Relaxed structures from a DFT study of these cases:
- S on Si's site with added H near the interface of pseudomorphic Si0.75Ge0.25 on Si(001)
- S on Si's site near the interface of pseudomorphic Si0.75Ge0.25 on Si(001)

They can include metastable forms and reference structures, such as a clean host or a free molecule. Learned potentials proposed many of the starting structures, and made any amorphous part.

A periodic cell (Ge30SSi209, charge +1, net moment 1 μB), relaxed in r2SCAN:
240
Lattice="12.174 0 0 0 12.174 0 0 0 32.9198" pbc="T T T"
Si 7.913 0.601 0.692
Si 11.56 1.857 0.698
Si 3.036 3.035 0.715
Si 6.679 4.289 0.695
Ge 10.342 5.477 0.719
Si 1.829 6.687 0.714
Si 5.47 7.929 0.711
Ge 9.12 9.137 0.717
Ge 0.627 10.312 0.695
Si 4.268 11.568 0.718
Ge 0.011 0.027 2.091
Si 3.658 1.217 2.084
Ge 7.309 2.445 2.087
Si 10.967 3.635 2.11
Si 2.407 4.852 2.066
Si 6.105 6.11 2.059
Si 9.75 7.311 2.123
Si 1.23 8.482 2.111
Si 4.857 9.741 2.091
Si 8.473 10.98 2.091
Ge 4.25 5.496 3.442
Si 7.911 6.709 3.441
Si 1.863 0.609 3.47
Si 5.47 1.797 3.464
Si 9.162 3.029 3.481
Si 0.603 4.274 3.463
Si 11.581 7.894 3.479
Si 3.041 9.135 3.469
Si 6.671 10.352 3.464
Ge 10.307 11.567 3.499
Si 6.089 0.001 4.842
Si 3.613 7.317 4.843
Si 7.296 8.514 4.794
Si 10.974 9.708 4.831
Si 2.466 10.972 4.827
Si 9.722 1.241 4.895
Ge 1.211 2.433 4.871
Ge 4.87 3.625 4.878
Ge 8.532 4.877 4.856
Si 0.005 6.076 4.859
Si 7.89 0.635 6.224
Si 1.824 6.678 6.226
Ge 5.481 7.879 6.206
Ge 9.136 9.076 6.203
Ge 0.621 10.363 6.224
Si 4.263 11.61 6.202
Si 11.538 1.821 6.271
Si 3.032 3.045 6.284
Si 6.708 4.248 6.263
Si 10.383 5.46 6.253
Si 0.003 0.021 7.643
Si 3.659 1.22 7.62
Si 7.306 2.434 7.62
Si 10.96 3.645 7.638
Si 2.431 4.872 7.624
Si 6.081 6.047 7.626
Si 9.724 7.244 7.618
Si 1.211 8.494 7.583
Ge 4.884 9.78 7.598
Ge 8.54 10.97 7.613
Si 1.839 0.62 8.99
Si 5.48 1.846 8.98
Si 9.129 3.022 8.995
Si 0.616 4.258 9
Si 4.264 5.436 8.99
Si 7.906 6.642 8.974
Ge 11.558 7.908 9
Ge 3.01 9.136 8.998
Si 6.713 10.347 8.999
Si 10.378 11.566 9.02
Ge 6.12 0.018 10.374
Si 9.734 1.201 10.364
Si 1.257 2.443 10.357
Si 4.869 3.634 10.382
Si 8.489 4.835 10.351
Si 0.029 6.068 10.381
Ge 3.663 7.262 10.405
Ge 7.316 8.496 10.373
Si 10.956 9.753 10.406
Si 2.386 10.976 10.375
Ge 11.594 1.783 11.737
Ge 10.323 5.497 11.728
Si 7.954 0.616 11.782
Si 3.049 3.035 11.759
Si 6.692 4.246 11.75
Si 1.814 6.661 11.786
Si 5.502 7.864 11.791
Si 9.14 9.15 11.772
Si 0.612 10.332 11.764
Ge 4.231 11.566 11.764
Si 7.324 2.441 13.121
Si 2.455 4.85 13.139
Si 9.7 7.325 13.131
Si 1.246 8.513 13.116
Si 8.531 10.958 13.147
Si 3.613 1.221 13.153
Ge 10.958 3.644 13.163
Si 6.101 6.053 13.152
Ge 4.891 9.699 13.187
Si 0.014 12.123 13.156
Si 1.825 0.55 14.524
Ge 5.482 1.816 14.521
Si 9.099 3.057 14.527
Si 0.654 4.231 14.501
Si 4.271 5.46 14.517
Si 7.913 6.692 14.523
Ge 11.559 7.933 14.495
Si 3.024 9.092 14.547
Si 10.354 11.549 14.506
Si 6.745 10.344 14.559
Ge 9.716 1.207 15.902
Ge 1.234 2.402 15.912
Si 4.882 3.668 15.913
Si 8.512 4.874 15.894
Ge 0.029 6.051 15.893
Si 3.675 7.283 15.892
Si 7.328 8.503 15.917
Si 10.947 9.758 15.903
Si 2.43 10.912 15.914
Si 6.085 12.14 15.921
Si 7.879 0.587 17.298
Si 11.559 1.804 17.298
Si 3.087 3.032 17.285
Si 6.706 4.264 17.273
Si 10.354 5.418 17.26
Si 1.877 6.647 17.272
Si 5.488 7.91 17.266
Si 9.158 9.136 17.29
Si 0.578 10.338 17.286
Si 4.249 11.545 17.27
Si 3.664 1.202 18.64
Si 7.299 2.434 18.641
Si 10.95 3.623 18.65
Si 2.48 4.848 18.648
Si 6.121 6.098 18.632
Si 9.735 7.245 18.584
Si 1.266 8.482 18.584
Si 4.841 9.722 18.632
Si 8.498 10.943 18.657
Si 12.168 12.162 18.658
S 11.611 7.793 19.903
Si 1.829 0.609 19.999
Si 5.479 1.824 20.009
Si 9.117 3.05 20.009
Si 0.629 4.232 19.969
Si 4.296 5.482 20.011
Si 7.94 6.714 20.029
Si 3.019 9.123 20.03
Si 6.665 10.342 20.011
Si 10.321 11.595 20
Si 0.025 6.023 21.348
Si 6.082 0.003 21.372
Si 9.726 1.234 21.376
Si 1.22 2.43 21.371
Si 4.874 3.651 21.37
Si 8.51 4.872 21.368
Si 3.666 7.303 21.368
Si 7.297 8.535 21.375
Si 2.431 10.968 21.373
Si 10.878 9.952 21.533
Si 7.906 0.61 22.735
Si 11.561 1.835 22.725
Si 3.041 3.054 22.725
Si 6.69 4.266 22.737
Si 10.332 5.512 22.707
Si 1.821 6.733 22.709
Si 5.478 7.922 22.74
Si 4.257 11.575 22.734
Si 9.092 9.145 22.768
Si 0.623 10.382 22.761
Si 12.173 0.03 24.112
Si 3.647 1.23 24.093
Si 7.302 2.44 24.093
Si 10.966 3.675 24.073
Si 2.412 4.882 24.073
Si 6.082 6.093 24.094
Si 9.735 7.317 24.098
Si 1.208 8.537 24.097
Si 4.866 9.751 24.096
Si 8.504 10.977 24.119
Si 9.132 3.062 25.44
Si 4.244 5.494 25.441
Si 1.827 0.634 25.467
Si 5.473 1.836 25.452
Si 0.603 4.278 25.452
Si 7.907 6.701 25.456
Si 11.559 7.925 25.459
Si 3.04 9.143 25.453
Si 6.678 10.363 25.472
Si 10.345 11.579 25.461
Si 6.072 0.016 26.824
Si 9.739 1.238 26.813
Si 1.216 2.458 26.822
Si 4.857 3.664 26.804
Si 8.516 4.875 26.814
Si 12.168 6.099 26.818
Si 3.645 7.315 26.811
Si 7.301 8.53 26.815
Si 10.953 9.752 26.82
Si 2.43 10.971 26.814
Si 7.907 0.623 28.171
Si 11.564 1.842 28.179
Si 3.043 3.06 28.179
Si 6.684 4.267 28.169
Si 10.34 5.483 28.175
Si 1.823 6.707 28.175
Si 5.475 7.916 28.169
Si 9.126 9.14 28.177
Si 0.609 10.358 28.175
Si 4.25 11.577 28.183
Si 0.001 0.011 29.533
Si 3.644 1.231 29.542
Si 7.292 2.442 29.536
Si 10.952 3.663 29.545
Si 2.434 4.885 29.538
Si 6.075 6.091 29.532
Si 9.73 7.309 29.532
Si 1.218 8.533 29.536
Si 4.869 9.742 29.528
Si 8.518 10.971 29.534
Si 1.823 0.617 30.901
Si 5.471 1.833 30.906
Si 9.119 3.047 30.896
Si 0.613 4.271 30.898
Si 4.255 5.487 30.906
Si 7.9 6.701 30.888
Si 11.561 7.914 30.884
Si 3.052 9.131 30.895
Si 6.69 10.356 30.891
Si 10.349 11.58 30.89
Si 8.493 4.872 32.244
Si 7.275 8.521 32.245
Si 10.951 9.741 32.226
Si 2.47 10.966 32.245
Si 6.084 0.002 32.263
Si 9.739 1.224 32.263
Si 1.216 2.443 32.262
Si 4.855 3.658 32.269
Si 0.016 6.103 32.252
Si 3.649 7.31 32.273

A periodic cell (Ge30SSi209), relaxed in r2SCAN:
240
Lattice="12.174 0 0 0 12.174 0 0 0 32.9198" pbc="T T T"
Si 7.89 0.591 0.701
Si 11.537 1.851 0.7
Si 3.017 3.03 0.723
Si 6.654 4.277 0.696
Ge 10.317 5.467 0.718
Si 1.805 6.68 0.717
Si 5.442 7.916 0.718
Ge 9.091 9.124 0.725
Ge 0.602 10.305 0.706
Si 4.241 11.561 0.734
Ge 12.171 0.026 2.097
Si 3.645 1.216 2.095
Ge 7.296 2.44 2.092
Si 10.955 3.632 2.113
Si 2.397 4.85 2.072
Si 6.091 6.101 2.064
Si 9.736 7.302 2.127
Si 1.218 8.478 2.118
Si 4.845 9.733 2.099
Si 8.46 10.972 2.098
Si 7.902 6.702 3.446
Si 1.853 0.608 3.477
Si 5.462 1.794 3.472
Si 9.154 3.026 3.483
Si 0.596 4.271 3.466
Ge 4.242 5.492 3.45
Si 11.572 7.889 3.482
Si 3.033 9.13 3.476
Si 6.663 10.346 3.472
Ge 10.298 11.563 3.505
Si 6.093 0 4.847
Si 7.298 8.511 4.801
Si 10.977 9.708 4.834
Si 2.47 10.972 4.831
Si 9.723 1.243 4.899
Ge 1.215 2.435 4.876
Ge 4.875 3.625 4.887
Ge 8.536 4.876 4.861
Si 0.009 6.076 4.862
Si 3.617 7.317 4.852
Si 7.896 0.638 6.23
Si 1.832 6.677 6.232
Ge 5.488 7.879 6.217
Ge 9.144 9.078 6.207
Ge 0.63 10.361 6.225
Si 4.271 11.609 6.207
Si 11.543 1.823 6.272
Si 3.041 3.045 6.291
Si 6.717 4.251 6.272
Si 10.391 5.462 6.256
Si 0.022 0.026 7.638
Si 3.68 1.222 7.625
Si 7.324 2.44 7.627
Si 10.981 3.651 7.64
Si 2.451 4.875 7.631
Si 6.1 6.052 7.638
Si 9.743 7.25 7.621
Si 1.229 8.496 7.587
Ge 4.903 9.785 7.609
Ge 8.559 10.976 7.618
Si 1.858 0.625 8.987
Si 5.503 1.851 8.987
Si 9.155 3.03 8.997
Si 0.639 4.261 9.005
Si 4.285 5.439 9.002
Si 7.931 6.655 8.98
Ge 11.58 7.91 9.003
Ge 3.029 9.137 9.003
Si 6.737 10.357 9.008
Si 10.407 11.571 9.019
Si 8.53 4.85 10.349
Ge 6.159 0.032 10.385
Si 9.781 1.212 10.361
Si 1.291 2.448 10.358
Si 4.899 3.637 10.395
Si 0.064 6.076 10.385
Ge 3.695 7.269 10.416
Ge 7.352 8.512 10.386
Si 10.989 9.76 10.408
Si 2.406 10.984 10.37
Ge 11.639 1.789 11.745
Si 6.738 4.259 11.742
Ge 10.366 5.507 11.734
Ge 4.252 11.582 11.748
Si 8.014 0.628 11.782
Si 3.075 3.041 11.773
Si 1.847 6.67 11.798
Si 5.538 7.881 11.799
Si 9.183 9.168 11.785
Si 0.643 10.335 11.768
Si 7.408 2.465 13.106
Si 6.156 6.063 13.146
Si 9.758 7.342 13.136
Si 1.287 8.525 13.13
Si 3.645 1.219 13.16
Ge 11.025 3.66 13.166
Si 2.495 4.863 13.155
Ge 4.915 9.731 13.172
Si 8.595 10.984 13.168
Si 0.053 12.124 13.164
Si 1.861 0.522 14.541
Ge 5.558 1.826 14.461
Si 9.178 3.085 14.535
Si 0.699 4.258 14.535
Si 4.331 5.471 14.509
Si 7.97 6.708 14.514
Ge 11.604 7.955 14.518
Si 6.769 10.387 14.526
Si 3.07 9.112 14.554
Si 10.419 11.568 14.555
Si 6.144 0.017 15.898
Ge 9.796 1.255 15.943
Ge 1.285 2.393 15.901
Si 4.986 3.658 15.857
Si 8.624 4.914 15.9
Ge 0.094 6.093 15.938
Si 3.741 7.298 15.877
Si 7.345 8.543 15.851
Si 11.018 9.771 15.957
Si 2.444 10.889 15.967
Si 3.207 2.958 17.191
Si 6.81 4.258 17.22
Si 5.564 7.916 17.242
Si 9.123 9.206 17.224
Si 4.317 11.57 17.234
Si 7.926 0.644 17.306
Si 10.409 5.537 17.34
Si 1.986 6.649 17.28
Si 11.641 1.867 17.361
Si 0.653 10.216 17.414
Si 2.629 4.753 18.509
Si 3.729 1.192 18.641
Si 6.22 6.065 18.563
Si 9.615 7.406 18.612
Si 4.99 9.781 18.565
Si 8.538 10.995 18.644
Si 7.384 2.49 18.668
Si 11.089 3.752 18.723
Si 0.052 12.152 18.663
Si 1.386 8.312 18.833
Si 4.424 5.431 19.865
Si 3.231 9.18 19.947
Si 1.868 0.623 20.007
Si 5.538 1.85 20.013
Si 9.226 3.126 20.043
Si 0.855 4.38 19.973
Si 7.926 6.704 20.047
S 11.206 8.104 19.969
Si 6.734 10.366 20.012
Si 10.345 11.643 19.993
Si 1.411 6.614 20.758
Si 3.7 7.231 21.148
Si 1.268 2.489 21.346
Si 2.451 10.928 21.341
Si 6.093 0.007 21.372
Si 9.75 1.269 21.389
Si 4.953 3.692 21.366
Si 8.741 4.969 21.44
Si 7.221 8.511 21.384
Si 10.794 9.8 21.357
Si 7.91 0.624 22.737
Si 11.591 1.868 22.727
Si 3.067 3.099 22.721
Si 6.804 4.311 22.733
Si 5.367 7.854 22.715
Si 0.563 10.278 22.656
Si 4.239 11.574 22.726
Si 9.038 9.109 22.77
Si 0.732 6.425 22.921
Si 10.565 5.579 22.961
Si 2.224 4.88 24.04
Si 12.136 12.146 24.034
Si 3.619 1.237 24.077
Si 7.278 2.442 24.096
Si 6.018 6.071 24.096
Si 1.014 8.465 24.102
Si 4.78 9.706 24.067
Si 8.465 10.961 24.108
Si 10.919 3.613 24.184
Si 9.644 7.33 24.206
Si 1.781 0.587 25.421
Si 5.434 1.832 25.442
Si 4.117 5.491 25.38
Si 2.93 9.07 25.399
Si 6.614 10.33 25.441
Si 10.311 11.566 25.447
Si 9.071 3.019 25.493
Si 0.556 4.193 25.543
Si 7.803 6.697 25.5
Si 11.438 7.971 25.573
Si 9.692 1.197 26.836
Si 4.777 3.665 26.766
Si 8.459 4.863 26.83
Si 12.11 6.08 26.837
Si 3.583 7.294 26.797
Si 7.232 8.536 26.841
Si 2.37 10.923 26.773
Si 6.028 12.167 26.802
Si 1.173 2.37 26.858
Si 10.876 9.791 26.896
Si 7.853 0.586 28.177
Si 11.513 1.801 28.208
Si 3.005 3.021 28.181
Si 6.61 4.258 28.155
Si 10.287 5.469 28.193
Si 1.774 6.69 28.18
Si 5.405 7.909 28.173
Si 9.049 9.147 28.216
Si 0.571 10.36 28.195
Si 4.197 11.545 28.152
Si 3.616 1.199 29.537
Si 7.241 2.428 29.52
Si 2.393 4.859 29.532
Si 6.026 6.081 29.529
Si 9.685 7.302 29.543
Si 1.18 8.521 29.541
Si 4.815 9.734 29.531
Si 10.911 3.645 29.552
Si 8.456 10.964 29.574
Si 12.141 12.168 29.57
Si 1.797 0.608 30.915
Si 5.437 1.809 30.907
Si 9.073 3.031 30.891
Si 0.577 4.257 30.901
Si 4.214 5.471 30.904
Si 7.855 6.689 30.891
Si 11.524 7.905 30.889
Si 3.01 9.123 30.905
Si 6.632 10.343 30.912
Si 10.308 11.562 30.911
Si 8.462 4.86 32.243
Si 10.921 9.727 32.241
Si 9.708 1.218 32.269
Si 1.195 2.439 32.27
Si 4.828 3.644 32.266
Si 12.164 6.094 32.253
Si 3.62 7.299 32.275
Si 7.24 8.508 32.254
Si 2.443 10.958 32.259
Si 6.052 12.167 32.28

A periodic cell (Ge30SSi209, charge +1, net moment 1 μB), relaxed in r2SCAN:
240
Lattice="12.174 0 0 0 12.174 0 0 0 32.9198" pbc="T T T"
Si 7.916 0.597 0.693
Si 11.566 1.85 0.697
Si 3.039 3.03 0.714
Si 6.681 4.284 0.694
Ge 10.345 5.473 0.718
Si 1.83 6.682 0.712
Si 5.469 7.922 0.711
Ge 9.122 9.132 0.719
Ge 0.629 10.307 0.696
Si 4.27 11.563 0.72
Ge 0.014 0.024 2.092
Si 3.659 1.214 2.084
Ge 7.31 2.442 2.087
Si 10.97 3.631 2.108
Si 2.408 4.849 2.065
Si 6.106 6.106 2.059
Si 9.751 7.307 2.123
Si 1.231 8.479 2.111
Si 4.858 9.736 2.091
Si 8.474 10.977 2.092
Ge 4.249 5.498 3.442
Si 7.911 6.711 3.44
Si 1.863 0.612 3.471
Si 5.469 1.799 3.464
Si 9.162 3.031 3.479
Si 0.603 4.276 3.462
Si 11.58 7.896 3.479
Si 3.04 9.137 3.469
Si 6.671 10.354 3.464
Ge 10.307 11.569 3.5
Si 6.088 0.005 4.842
Si 3.612 7.321 4.843
Si 7.295 8.518 4.793
Si 10.973 9.712 4.832
Si 2.466 10.976 4.828
Si 9.72 1.246 4.895
Ge 1.209 2.437 4.871
Ge 4.869 3.628 4.878
Ge 8.531 4.88 4.855
Si 0.004 6.08 4.858
Si 7.886 0.645 6.224
Si 1.821 6.688 6.226
Ge 5.479 7.889 6.207
Ge 9.134 9.085 6.204
Ge 0.618 10.372 6.224
Si 4.26 11.62 6.203
Si 11.533 1.831 6.271
Si 3.029 3.054 6.284
Si 6.705 4.258 6.263
Si 10.38 5.47 6.252
Si 12.172 0.034 7.642
Si 3.654 1.231 7.62
Si 7.301 2.445 7.62
Si 10.955 3.657 7.639
Si 2.428 4.884 7.623
Si 6.079 6.059 7.625
Si 9.721 7.255 7.619
Si 1.208 8.505 7.583
Ge 4.882 9.792 7.6
Ge 8.537 10.981 7.614
Si 1.831 0.638 8.988
Si 5.473 1.863 8.98
Si 9.121 3.041 8.997
Si 0.61 4.275 8.998
Si 4.26 5.453 8.987
Si 7.901 6.657 8.974
Ge 11.553 7.924 9
Ge 3.005 9.152 8.997
Si 6.709 10.364 9.002
Si 10.372 11.584 9.021
Ge 6.115 0.038 10.376
Si 9.727 1.222 10.365
Si 1.25 2.464 10.355
Si 4.864 3.655 10.38
Si 8.48 4.854 10.356
Si 0.023 6.086 10.381
Ge 3.657 7.278 10.404
Ge 7.31 8.512 10.374
Si 10.95 9.77 10.406
Si 2.377 10.995 10.37
Ge 11.586 1.811 11.737
Ge 10.317 5.52 11.729
Si 7.946 0.647 11.786
Si 3.042 3.066 11.755
Si 6.68 4.27 11.757
Si 1.806 6.684 11.786
Si 5.495 7.884 11.792
Si 9.132 9.172 11.772
Si 0.604 10.354 11.762
Ge 4.218 11.59 11.758
Si 3.61 1.253 13.141
Si 7.321 2.473 13.133
Si 2.446 4.877 13.144
Si 9.691 7.348 13.132
Si 1.237 8.536 13.116
Si 8.521 10.985 13.143
Ge 10.952 3.671 13.168
Si 6.084 6.077 13.164
Ge 4.874 9.723 13.176
Si 0.008 12.151 13.151
Si 1.823 0.59 14.508
Ge 5.47 1.845 14.521
Si 9.097 3.098 14.543
Si 0.645 4.264 14.509
Si 4.249 5.492 14.535
Si 7.902 6.716 14.524
Ge 11.548 7.96 14.494
Si 3.013 9.117 14.547
Si 6.723 10.376 14.541
Si 10.345 11.582 14.497
Ge 9.713 1.237 15.903
Ge 1.231 2.433 15.91
Si 4.871 3.694 15.919
Si 8.515 4.918 15.921
Ge 0.017 6.085 15.904
Si 3.642 7.315 15.92
Si 7.296 8.535 15.891
Si 10.935 9.793 15.891
Si 2.432 10.957 15.888
Si 6.074 12.166 15.914
Si 9.115 9.183 17.247
Si 0.579 10.405 17.244
Si 7.868 0.618 17.288
Si 11.554 1.852 17.297
Si 3.075 3.062 17.294
Si 6.7 4.285 17.276
Si 10.356 5.486 17.302
Si 1.833 6.697 17.316
Si 5.478 7.927 17.266
Si 4.242 11.567 17.266
Si 12.171 0.029 18.643
Si 3.659 1.221 18.64
Si 7.293 2.453 18.641
Si 6.112 6.111 18.635
Si 9.697 7.354 18.586
Si 1.228 8.593 18.584
Si 4.834 9.736 18.628
Si 8.478 10.969 18.639
Si 10.952 3.664 18.664
Si 2.459 4.875 18.665
S 11.529 8.03 19.911
Si 1.834 0.604 20.002
Si 5.478 1.829 20.008
Si 9.122 3.044 20.007
Si 0.63 4.231 20.002
Si 4.292 5.484 20.015
Si 7.936 6.714 20.028
Si 3.018 9.124 20.03
Si 6.662 10.344 20.006
Si 10.323 11.592 19.968
Si 6.084 0.002 21.368
Si 9.732 1.22 21.373
Si 1.226 2.417 21.374
Si 4.875 3.649 21.374
Si 8.523 4.865 21.372
Si 3.655 7.295 21.372
Si 7.286 8.527 21.37
Si 10.93 9.805 21.35
Si 2.445 10.962 21.369
Si 0.072 5.881 21.529
Si 7.913 0.598 22.728
Si 11.566 1.817 22.724
Si 3.047 3.042 22.731
Si 6.699 4.255 22.735
Si 5.474 7.906 22.74
Si 9.132 9.097 22.711
Si 0.623 10.319 22.708
Si 4.267 11.564 22.735
Si 10.33 5.447 22.76
Si 1.86 6.685 22.764
Si 3.653 1.214 24.092
Si 7.308 2.423 24.093
Si 10.954 3.625 24.111
Si 2.449 4.851 24.113
Si 6.088 6.077 24.097
Si 9.745 7.29 24.097
Si 1.219 8.511 24.098
Si 4.872 9.736 24.093
Si 8.541 10.945 24.078
Si 12.162 12.153 24.075
Si 1.823 0.592 25.439
Si 6.709 10.331 25.443
Si 5.481 1.816 25.452
Si 9.127 3.02 25.467
Si 0.61 4.251 25.457
Si 4.274 5.463 25.468
Si 7.915 6.685 25.455
Si 11.568 7.903 25.459
Si 3.048 9.126 25.453
Si 10.352 11.551 25.455
Si 9.74 1.199 26.825
Si 1.216 2.42 26.809
Si 4.88 3.636 26.822
Si 8.522 4.855 26.816
Si 0.001 6.076 26.82
Si 3.654 7.296 26.811
Si 7.31 8.511 26.814
Si 10.96 9.729 26.818
Si 2.437 10.951 26.812
Si 6.096 12.161 26.806
Si 7.911 0.594 28.179
Si 11.569 1.818 28.178
Si 3.046 3.031 28.17
Si 6.699 4.248 28.182
Si 10.346 5.466 28.176
Si 1.83 6.691 28.174
Si 5.481 7.904 28.169
Si 9.132 9.123 28.178
Si 0.614 10.341 28.174
Si 4.266 11.557 28.169
Si 3.658 1.211 29.536
Si 7.305 2.421 29.541
Si 10.959 3.644 29.543
Si 2.438 4.862 29.529
Si 6.081 6.077 29.533
Si 9.735 7.293 29.533
Si 1.223 8.517 29.535
Si 4.875 9.729 29.527
Si 8.522 10.948 29.542
Si 0.007 12.167 29.535
Si 1.832 0.602 30.898
Si 5.477 1.821 30.906
Si 9.129 3.032 30.9
Si 0.617 4.258 30.895
Si 4.257 5.473 30.901
Si 7.903 6.691 30.89
Si 11.565 7.902 30.884
Si 3.055 9.12 30.893
Si 6.691 10.342 30.896
Si 10.353 11.566 30.893
Si 8.497 4.861 32.243
Si 7.276 8.509 32.249
Si 10.955 9.73 32.228
Si 2.474 10.955 32.246
Si 9.745 1.212 32.266
Si 1.223 2.432 32.258
Si 4.859 3.648 32.267
Si 0.02 6.091 32.25
Si 3.651 7.298 32.269
Si 6.088 12.166 32.264
